Calculated properties

According to PET-OMat-S (machine-learned potential), Pb3Be3S2Se4 (P4mm) has a formation energy of -0.3 eV/atom.
At the SevenNet-l3i5 (machine-learned potential) level, BiFeCl (Pmn2₁) shows a formation energy of -0.1 eV/atom.
According to PET-OMat-S (machine-learned potential), Al₈As₇Bi (Pmm2) has a formation energy of -0.4 eV/atom.
According to RPBE, SnIn₂Ag₉ (P-3m1) (remark: doubtful: it includes the strain energy of another functional's geometry) has a formation energy of 0.0 eV/atom.